2H-WTe2 in P63/mmc, +2% uniaxial strain along [0001], other dimensions held by LDA => calculated energy band gap 0.89 eV; vs observed: WTe2 (1T', 6-layer polytype): band gap = 0.06 eV (quantum spin Hall monolayer on bilayer graphene/6H-SiC, scanning tunneling spectroscopy)
rhombohedral TlCuO<sub>2</sub> in R-3m, rhombohedral by TASK => calculated energy band gap 0.00 eV
Sc3Al2N5 in R-3m, +2% biaxial strain in the (0001) plane by SCAN0 => calculated energy band gap 2.57 eV
rhombohedral PtTi<sub>2</sub>N in R-3m, rhombohedral by HSE06 => calculated energy band gap 0.00 eV
monoclinic Y<sub>3</sub>Sb<sub>2</sub>Se in C2/m, monoclinic by HSE06 => calculated energy band gap 0.00 eV
AlGaIn3Sb5 in Cm, monoclinic by LDA (remark: doubtful: the gap is so narrow that the bands may be crossed or inverted) => calculated energy band gap 0.06 eV
tetragonal AlIn<sub>2</sub>As<sub>2</sub>Sb in I-4m2, tetragonal by r2SCAN => calculated energy band gap 0.45 eV
Cs2SiP2 in Ibam, on the lattice of Cs2GeP2 by DD-r²SCANH+SOC => calculated energy band gap 2.61 eV
monoclinic Bi<sub>2</sub>Mn<sub>2</sub>Ca in P2<sub>1</sub>/m, monoclinic by PBEsol (remark: not the ground state) => calculated energy band gap 0.00 eV
KAgSiF6 in P312 by HISS => calculated energy band gap 6.35 eV
trigonal InAg<sub>2</sub>PdCo in P3m1, trigonal, +0.8% isotropic strain within the (0001) plane by PBEsol+DMFT => calculated energy band gap 0.00 eV
Cd3Ga3Sb3Se2S in Cm by r2SCAN => calculated energy band gap 0.58 eV
Pb3HgSTe3 in R3m by r2SCAN => calculated energy band gap 0.29 eV
tetragonal Au<sub>2</sub>Nb<sub>3</sub> in I4/mmm, tetragonal, -1.2% isotropic strain within the (001) plane by HSE06 => calculated energy band gap 0.00 eV
TiNbCu2 in P4/mmm by HSE06 => calculated energy band gap 0.00 eV
orthorhombic Pd<sub>2</sub>Nb<sub>5</sub>Hf in Immm, orthorhombic, +1% isotropic strain within the (100) plane by PBEsol => calculated energy band gap 0.00 eV